rev-vdW-DF2//r2SCAN+rVV10 predicts that the etch step (*O)2Si(OH)2 + HF(g) → (*O)2SiF(OH) + H2O(g) (HF replacing OH, with a neighbouring group of the surface as the proton's relay) on hydroxylated α-quartz SiO2(0001) surface with a geminal silanol density of 9.7 OH/nm² (surface unit cell of 1.44 nm²) (remark: not checked against measurements) has an E_ads before reaction (negative = bound) of -0.55 eV, a net reaction energy including product desorption, relative to the separated reactants of -0.07 eV, a reaction energy from the separated reactants to the adsorbed products, before desorption of -0.37 eV and a desorption energy of the product molecule of 0.30 eV.

ωB97M-V//r2SCAN+rVV10 gives the etch step H2O2(g) → H2O (near the surface, with no covalent bond to it) + O (on the site's own Ge and its neighbour Si), with the surface's Ge-Si (the named bond) parted (the first reaction of H2O2 near the Ge-Si dimer bond of (*Si)2(*SiH)GeH; Ge in place of the reacting Si atom) on silicon (100)-(2×1) with a single hydrogen on each dimer atom (surface unit cell of 1.18 nm²) (remark: not checked against measurements) an E_ads before reaction (negative = bound) of -0.24 eV and an energy change from the separated reactants to the product of -4.74 eV.

r2SCAN+rVV10 gives the reaction AsH3(g) → AsH2* + H* (dissociative adsorption) at the two atoms of one dimer (bare Ge and bare Ge) on clean Ge(001) 2×1 (surface cell area 2.56 nm²) (remark: not checked against measurements) an E_ads before reaction (negative = bound) of -0.82 eV and an energy change on going from the separated reactants to the product of -1.76 eV.

HSE06-D3(BJ)//r2SCAN+rVV10 predicts that the reaction Ga(C2H5)3(g) + H* → Ga(C2H5)2* + C2H6(g) (exchange with a surface group; the molecule's C atom bonds to the surface group's H atom, and the rest of the molecule stays on the surface) at a surface P atom on H-covered InP(001)-2×2 (one H on each dimer, 1.39 nm² cell) (remark: not checked against measurements) has an E_ads before reaction (negative = bound) of -1.46 eV, an overall reaction energy, from separated reactants to separated products of -1.79 eV and a reaction energy from separated reactants to adsorbed products, before desorption of -1.69 eV.

HSE06-D3(BJ)//r2SCAN+rVV10 gives the reaction SiCl2(g) + H* → SiHCl2* (insertion in a surface bond) at a surface Si atom on H-covered Si(001)-2×1, with one P atom just under the site (surface cell area 2.36 nm²) (remark: not checked against measurements; its electronic state is in doubt) an E_ads before reaction (negative = bound) of -0.92 eV.

r2SCAN+rVV10 gives the reaction O-HfCl3* + H2O → O-HfCl2(OH)* + HCl (co-reactant's ligand exchange; following O-H* + HfCl4 → O-HfCl3* + HCl; the grafted Hf is bonded to two O and one OH of the surface; one surface proton has also moved) on hydroxylated monoclinic HfO2(001) with 7.6 bridging OH/nm² (surface cell area 1.06 nm²) (remark: not checked against measurements) an E_ads before reaction (negative = bound) of -1.24 eV, an overall reaction energy, from separated reactants to separated products of 0.36 eV and a ΔE_rxn from the separated reactants to the separated products, at the most favourable site found of -0.10 eV.

r2SCAN+rVV10 predicts that the reaction Ga(CH3)3(g) + H* → Ga(CH3)2* + CH4(g) (exchange with a surface group; the molecule's C atom bonds to the surface group's H atom, and the rest of the molecule stays on the surface) at a surface N atom on hydrogen-covered GaN(000-1) (three out of four top-layer atoms carry H, 1.05 nm² simulation cell) (remark: not checked against measurements) has an E_ads before reaction (negative = bound) of -1.78 eV, an overall reaction energy, from separated reactants to separated products of -1.01 eV, a reaction energy from separated reactants to adsorbed products, before desorption of -1.18 eV and a desorption energy E_des (gaseous product) of 0.17 eV.

RPBE//r2SCAN+rVV10 predicts that the reaction SiH3CH3(g) → SiH2CH3* + H* (dissociative adsorption; SiH2CH3 goes to the Si atom and H to the Ge atom) at the two atoms of one dimer (bare Si and bare Ge) on clean Si0.5Ge0.5(001)-2×1, strained to the lattice of Si (−2.0%) (2.36 nm² cell) (remark: not checked against measurements; one random arrangement of the alloy) has an E_ads before reaction (negative = bound) of 0.17 eV and an energy change on going from the separated reactants to the product of -1.19 eV.